We ran optPBE-vdW on Hf2V2CN3 [Cmmm] and found that its formation energy from the elements is -1.31 eV per atom.
When KNaAsH [P3m1] (keeping the KNaPH lattice) is calculated with vdW-DF2 (remark: without LO-TO splitting), the highest optical phonon frequency at Γ is 1825 cm⁻¹.